Simulation summary

Task: estimate the PET-OMat-S (machine-learned potential) result for TaW4Mo3 [Cmmm] (+1% uniaxial strain along [010]).
Answer: strain energy 1.467 meV per atom and uniaxial stress (tension positive) 2.903 GPa